Computed values

Calculations on the neutral Sc vacancy (VSc) in GaScO$_3$ [C2/c] (4e (0, 0.1, 0.25), Sc-rich environment) with r²SCAN yield a defect formation enthalpy ΔH$_f$ of 13.18 eV. Calculations on In vacancy in Ra2In2O5 [Ima2] (site 4b at 0.25 0.56 0.02) with r2SCAN with HSE06 band edges (remark: further charges may be stable) yield an E(-1/-3) - E$_{VBM}$ of 1.53 eV and an E$_{CBM}$ - E(-1/-3) of 0.36 eV. Calculations on the (101) surface of Ag6CrSiO8 [I41/amd] (ending in O over 2 O) with r²SCAN yield a vacuum work function of 6.23 eV. With HSE06, we obtain for Al on Hf's site next to Y on Hf's site in HfO2 [Pca21] (remark: the host may rearrange around Al_Hf–Y_Hf(+1)) a total magnetisation (charge state +1) of 1 Bohr magnetons. With r²SCAN, we obtain for the neutral Pd vacancy (VPd) in Bi$_2$Pd$_3$S$_2$ [C2/m] (4g site at (0, 0.22, 0), under Pd-rich conditions) a formation energy before relaxation of 1.36 eV and a variation of the total magnetic moment of 0.0 Bohr magnetons. Calculations on the (100) facet of IrRhVMg [P4mm] (terminated by MgV over RhIr) with r²SCAN yield a vacuum work function of 3.21 eV. With r2SCAN with HSE06 band edges, we obtain for Zr on Ti's site in Pb2ZrTiO6 [R3m] an E(+1/0) - E$_{VBM}$ of 0.21 eV and an E$_{CBM}$ - E(+1/0) of 3.67 eV. Calculations on the Rb vacancy (VRb) in KRbS [Pnma] (growth conditions most conducive to defect formation) with r2SCAN+rVV10 with HSE06 band edges (remark: further charges may be stable) yield a ΔE$_f$(q = 0) with the Fermi energy at the VBM of 1.00 eV and a ΔE$_f$(q = -1) with the Fermi energy at the VBM of 1.93 eV.